Calculated properties

## 3C-SiC (F-43m) with Al on 0.926% of the C sites (4.5×10²⁰ cm⁻³), periodic array of neutral dopants, at the undoped r2SCAN lattice, no spin-orbit coupling
LAK on r2SCAN geometries results
remark: not checked against measurements
aluminum character of the conduction band edge: 1.0 %
E_c(minority spin) − E_c(majority spin): 0.008 eV